(111) surface of copper, initially bare, with 4.6 hydrogen atoms added per square nanometer, recoil ejection of Cu from the surface, outward normal kick of 5.359 eV, Cu site with 9 Cu-Cu and 2 Cu-H bonds to the surface, 0.91 Å down from the uppermost atom, 0.66 nm² surface cell at 0 K, one trajectory by r2SCAN molecular dynamics → height of the Cu atom above its initial position at 13.99 fs 0.56 angstrom, height of the Cu atom above its initial position at 27.19 fs 1.07 angstrom, height of the Cu atom above its initial position at 40.39 fs 1.54 angstrom, height of the Cu atom above its initial position at 55.79 fs 2.04 angstrom, height of the Cu atom above its initial position at 73.39 fs 2.52 angstrom, height of the Cu atom above its initial position at 97.59 fs 3.02 angstrom